Calculations on ordered Sr2.5Ca0.5Cd2 in P4/mmm (+1% biaxial strain in the (001) plane) with DFT-r2SCAN yield a strain normal to the (001) plane of -0.835 %.
With DFT-r2SCAN, we obtain for PdNiAu6 in I4/mmm (+1% biaxial strain in the (001) plane) a strain normal to the (001) plane of -1.738 %.
With DFT-HSE06, we obtain for chalcopyrite CuBSe2 (-3% biaxial strain in the (001) plane) a strain normal to the (001) plane of 3.160 %.
With DFT-r2SCAN, we obtain for In3GaAs3P in P4/mmm (-2.4% biaxial strain in the (001) plane) a strain normal to the (001) plane of 1.517 %.
With DFT-r2SCAN, we obtain for TiPtGe in P4/nmm (+2.25% biaxial strain in the (001) plane) a strain normal to the (001) plane of -2.170 %.
Calculations on NbF4 in I4/mmm (+2% biaxial strain in the (001) plane) with r2SCAN+D3(BJ) yield a strain normal to the (001) plane of -0.228 %.
With DFT-HSE06, we obtain for InN in P42/mnm (-1.5% biaxial strain in the (001) plane) a strain normal to the (001) plane of 1.280 %.
Calculations on ZrNi2In5 in I4/mmm (+1.5% biaxial strain in the (001) plane) with DFT-r2SCAN yield a strain normal to the (001) plane of -1.398 %.
With DFT-r2SCAN, we obtain for Mn2IrCo2PdGa2 in P-4m2 (+1.2% biaxial strain in the (001) plane) a strain normal to the (001) plane of -1.391 %.
Calculations on Cu8Ge in I4/mmm (-0.5% biaxial strain in the (001) plane) with DFT-r2SCAN yield a strain normal to the (001) plane of 0.650 %.
With DFT-r2SCAN, we obtain for WMn2Ge in P4/mmm (+1.5% biaxial strain in the (001) plane) a strain normal to the (001) plane of -1.066 %.
With DFT-r2SCAN, we obtain for TaW5Mo4 in P4/mmm (+1.5% biaxial strain in the (001) plane) a strain normal to the (001) plane of -1.129 %.
With DFT-HSE06, we obtain for ZnAc2O4 in I4/mmm (+1% biaxial strain in the (001) plane) a strain normal to the (001) plane of -0.819 %.
Calculations on NbMoCr2N2 in P4mm (-0.5% biaxial strain in the (001) plane) with DFT-r2SCAN yield a strain normal to the (001) plane of 0.273 %.
Calculations on Fe5Co2Ni in I4/mmm (+2% biaxial strain in the (001) plane) with DFT-r2SCAN yield a strain normal to the (001) plane of -1.919 %.
Calculations on VNi2Al in P4/mmm (+2% biaxial strain in the (001) plane) with DFT-r2SCAN yield a strain normal to the (001) plane of -2.732 %.